| compound | system | method | remark | quadrupole coupling C_Q of ¹⁷O [MHz] | field-gradient asymmetry η |
|---|---|---|---|---|---|
| InGaZnO4 with an amorphous structure | O atom (bonded to 1 In, 1 Ga and 1 Zn; 3.64 Å from the defect) at interstitial H (charge +1; as a hydroxyl; nearest metals Zn at 2.3 Å, Ga at 2.5 Å, Zn at 2.6 Å, Ga at 2.7 Å and Zn at 3.4 Å) | r2SCAN | such values missed their lab check; a learned potential made the glass | 2.74 | 0.44 |